Computed values

| crystal | system | theory | remark | result |
|---|---|---|---|---|
| Mo(110) (clean) | band of the symmetric stretch of H bonded to Mo and Si (mixed with the antisymmetric stretch of H bonded to Mo and Si; 2 modes per cell) at the reacting site before the step Cl* + SiH3* → SiH3Cl (earlier: SiH3Cl dissociates at its bond to Cl), computational cell 1.1 nm² in area | DFT (PBEsol) | such values missed their lab check in r2SCAN+rVV10 | ω_harm (intensity-weighted mean) 1546 1/cm |
| unsupported (-111) nanosheet comprising 6 cationic layers of m-Hf₀.₅Zr₀.₅O₂ (P21/c) | Hf and Zr in alternate planes, with 2 H2O taken up on each face, doped with 1 La for Hf and 1 interstitial H per 44 Å² cell, dopants in the outermost cation layer at the face with the higher vacuum level before doping | one-shot HSE06 on r2SCAN+rVV10 orbitals and geometries | not checked against measurements | dissolution energy of hexagonal La₂O₃ together with H₂O (displaced host cations form monoclinic HfO₂) -0.571 eV per La |